Simulation summary

Crystal, Case, Functional, Remark, Result
"SiH4* dissociation to SiH3* + H* over Ti-precovered (17.6 nm⁻²), Si-terminated C54-TiSi2(111)", 1.36 nm² cell, rev-vdW-DF2, the program warned about an electronic state; the saddle is mainly another motion than the bond's breaking, "Si–H distance in the transition state, breaking bond 1.49 Å; absolute value of the transition-state imaginary frequency, frozen slab 27 cm⁻¹; q_Bader(ads) at the TS -0.26 e; zero-point energy correction to the forward activation energy -0.02 eV"
surface reaction SiHI* → SiI* + H* on the Si-terminated MnP-type RhSi(011) surface (axes b < a < c), -, rev-vdW-DF2, -, "Si–H distance in the transition state, breaking bond 1.97 Å; absolute value of the transition-state imaginary frequency, frozen slab 47 cm⁻¹; q_Bader(ads) at the TS -0.12 e; zero-point energy correction to the forward activation energy -0.07 eV"
cyclo[CH(SiH2)CHCHCHCH]* + * → cyclo[CH(SiH)CHCHCHCH]* + H* on CoSi2(110) (Co/Si-terminated), -, rev-vdW-DF2, the saddle has no imaginary mode on a rigid slab, "Si–H distance in the transition state, breaking bond 2.52 Å; q_Bader(ads) at the TS -1.22 e; zero-point energy correction to the forward activation energy -0.07 eV"
surface reaction SiH2I* → SiHI* + H* on the Ni-terminated δ-Ni2Si(100) surface (axes b < a < c), -, rev-vdW-DF2, -, "Si–H distance in the transition state, breaking bond 2.77 Å; absolute value of the transition-state imaginary frequency, frozen slab 300 cm⁻¹; q_Bader(ads) at the TS 0.06 e; zero-point energy correction to the forward activation energy -0.08 eV"
the reaction SiH2Cl2* → SiHCl2* + H* on Ru/Si-terminated CsCl-type RuSi(110), -, rev-vdW-DF2, it probably has a faster way to split, "Si–H distance in the transition state, breaking bond 3.25 Å; absolute value of the transition-state imaginary frequency, frozen slab 473 cm⁻¹; q_Bader(ads) at the TS -0.13 e; zero-point energy correction to the forward activation energy -0.06 eV"